Calculated properties

ZnSnAs₂(110) (I4̄2d)/ZnSe(110) (F4̄3m) heterojunction | hybrid DFT (HSE06) (remark: not checked against measurements) | hole barrier from ZnSnAs₂ into ZnSe: 1.03 eV | electron barrier from ZnSe into ZnSnAs₂: -0.65 eV